| Crystal | Symmetry | Case | Theory | Remark | Result |
|---|---|---|---|---|---|
| Ta2Co2AlSb | I-42d | at 600 K | r2SCAN meta-GGA | - | lattice thermal conductivity (a) 8.6 W/(m K); lattice thermal conductivity (b) 8.6 W/(m K); lattice thermal conductivity (c) 7.5 W/(m K) |
| BaZrSi₂O₇ | P2₁/c | for T = 600 K | r2SCAN meta-GGA | - | lattice thermal conductivity (a) 2.0 W/(m K); lattice thermal conductivity (b) 1.7 W/(m K); lattice thermal conductivity (c) 2.0 W/(m K) |
| Al5C3N | P63/mmc | - | r2SCAN + SOC | - | undoped conductivity over relaxation time (900 K) 0.00017 ×10¹⁸ per Ω m s |
| Hg₃Te₂S | Cmc2₁ | - | r2SCAN+rVV10 | may be too low, without LO-TO splitting | highest phonon frequency 260 cm-1 |
| LaIrGe | I41md | - | r2SCAN meta-GGA | - | plasma energy 2.3 eV; root mean square Fermi speed 0.39 ×10⁶ m/s; coupling weighted logarithmic mean phonon energy 8.9 meV; coupling weighted root mean square phonon energy 12 meV; lambda times mean square phonon energy 51 meV²; phonon energy below which half of lambda lies 8.5 meV |
| AgZnGaS3 | Cm | at 600 K | r2SCAN meta-GGA | - | lattice thermal conductivity within one 100 nm grain (a) 0.76 W/(m K); lattice thermal conductivity within one 100 nm grain (b) 1.3 W/(m K); lattice thermal conductivity within one 100 nm grain (c) 0.70 W/(m K) |
| Y₃ONS₂ | C2/m | for T = 600 K | r2SCAN meta-GGA | - | median speed (heat carriers along the best direction) 2.2 km/s; median lifetime (heat carriers along the best direction) 6.2 ps |
| SrSn₃S₄ | Pm | - | r2SCAN+rVV10 and r2SCAN | - | mean longitudinal polar phonon 28 meV |
| lithium zinc iodide | Pnma | - | r2SCAN+rVV10 | - | isochoric specific heat at 298 K 0.287 J/(g K) |
| AgInAl₄Te₈ | C2 | - | r2SCAN+rVV10 | without LO-TO splitting | highest zone-center phonon frequency 345 cm⁻¹ |
| CsLuSe₂ | R-3m | for T = 600 K | r2SCAN+rVV10 | - | lattice thermal conductivity 1.4 W/(m K); isotopically pure lattice thermal conductivity 1.4 W/(m K); lattice thermal conductivity in 100 nm grains 1.1 W/(m K); lattice thermal diffusivity 1.0 mm²/s; isochoric heat capacity 1.34 MJ/(m³ K); heat capacity weighted anharmonic linewidth percent of frequency 3.2 |
| InSnSbSe | R3m | holes | r2SCAN + SOC | The undoped crystal's own electrons and holes change the coefficient by 10 μV/K or more up to 10²⁰ per cm³ at 300 K, up to 10²⁰ at 600 K and up to 10²¹ at 900 K, and the second set's often at heavier doping and lower temperature too. Those values hang on the overlap, and on giving electrons and holes the same relaxation time. r2SCAN can close a real gap. HSE06 gives these bands no gap | Seebeck coefficient at 900 K (doping 1e+18 per cm³) 23 μV/K; Seebeck coefficient at 900 K (doping 1e+19 per cm³) 26 μV/K; Seebeck coefficient at 900 K (doping 1e+20 per cm³) 49 μV/K; Seebeck coefficient at 900 K (doping 1e+21 per cm³) 59 μV/K |
| Ba5In4Te4S7 | Imm2 | at 300 K | r2SCAN+rVV10 | - | cubic forces at classical thermal displacements percent of harmonic 20; four phonon percent of heat carrying phonons scattering 12; tunnelling percent of conductivity 8 |
| Zn₂Ge₂As₃P | C2 | - | r2SCAN meta-GGA | - | vibrational free energy (50 K) 35 meV/atom; vibrational free energy (100 K) 32 meV/atom; vibrational free energy (200 K) 15 meV/atom; vibrational free energy (298 K) -13 meV/atom; vibrational free energy (600 K) -140 meV/atom; vibrational free energy (1000 K) -367 meV/atom |
| InP4N7 | Pmn21 | at 600 K | r2SCAN meta-GGA | - | lattice thermal conductivity (a) 2.7 W/(m K); lattice thermal conductivity (b) 4.4 W/(m K); lattice thermal conductivity (c) 3.9 W/(m K) |
| Mg₂SnGeP₄ | I-4 | Ge 3d core level, reference: germanium, in space group 227 | r2SCAN meta-GGA | - | binding energy from the valence band top 29.39 eV; binding energy shift 0.03 eV; initial state part of the shift -0.22 eV; screening part of the shift 0.25 eV |